intermetallic BaPd2PtGa4 (#166) / DFT (r2SCAN) / Fermi-level DOS including spin-orbit effects 0.32 per eV per atom
Fe3NiPt2 (C2/m) / DFT (r2SCAN) / D_calc 12.9 g/cc